{"formula": "Mo3CrN4", "sg": "C2/m, No. 12", "case": "uniaxial strain ∥ [0001]: +0.5%", "xc": "hybrid DFT (HSE06)", "net spin moment [Bohr magnetons per atom]": 0.00}
{"formula": "Hf2AlTiC4", "sg": "Pmmm, No. 47", "case": "uniaxial strain ∥ [100]: +1%", "xc": "DFT-PBE", "N(E) within ~0.2 eV of EF [states/eV per atom]": 0.334}
{"formula": "stishovite (SiO2)", "sg": "P42/mnm, No. 136", "xc": "WC", "formation energy from the elements [eV atom⁻¹]": -2.71, "expt.": "formation enthalpy = -874.4 kJ/mol (stishovite, 298 K)"}
{"formula": "ZrGe3O8", "sg": "P2/m, No. 10", "xc": "DFT-PBE", "V/N [Å³ per atom]": 10.6}
{"formula": "ReMoS4", "case": "nanosheet, uniaxial strain εyy = +0.8%, y in-plane and ⊥ shortest lattice vector", "xc": "DFT-PBEsol", "WF [eV]": 4.54}
{"formula": "Bi2O2S", "sg": "I4/mmm", "xc": "DFT-PBEsol", "lowest zone-center optical phonon frequency (negative if imaginary) [cm⁻¹]": 57.33}
{"formula": "MnZnS2", "sg": "Cm, No. 8", "case": "(010) biaxial strain, ε∥ = +2%, ε⊥ = 0", "xc": "hybrid DFT (HSE06)", "computed VBM–CBM gap [eV]": 3.06}
{"formula": "ZrTi3O8", "sg": "C222", "case": "-2.4% biaxial strain in the (100) plane", "xc": "DFT-PBEsol", "remark": "doubtful", "directionally averaged hole effective mass (harmonic mean) [m_0]": 2.000}